The reaction O-H* + SiCl4 → O-SiCl3* + HCl (first ligand exchange) on Si(100)-2×1 saturated with coadsorbed OH and H (one pair per dimer, all OH on one side of the row) (in-plane supercell area of 1.18 nm²) was studied in r2SCAN+rVV10 (remark: this method missed its lab check on barriers), where its activation barrier (from the adsorbed state) equals 0.57 eV, its transition-state energy (relative to the separated reactants) equals 0.20 eV, its reverse barrier (from the adsorbed products) equals 0.97 eV and its overall barrier (largest rise from any state to a later one, desorption included) equals 0.57 eV.

The etch step (*O)SiF3 + HCl(g) → *OH + SiClF3(g) (HCl breaking the last Si-O back bond; once the site has reacted with 1 HF) on α-quartz SiO2(0001) with 9.7 F per nm² (1.44 nm² cell) was studied in HSE06-D3(BJ)//r2SCAN+rVV10 with a CCSD(T) cluster correction (remark: r2SCAN+rVV10 missed its lab check on barriers; a higher saddle may lie on the way), where its activation barrier (from the adsorbed state) equals 1.93 eV, its transition-state energy (relative to the separated reactants) equals 1.73 eV, its reverse barrier (from the adsorbed products) equals 1.66 eV and its overall barrier (largest rise from any state to a later one, desorption included) equals 1.93 eV.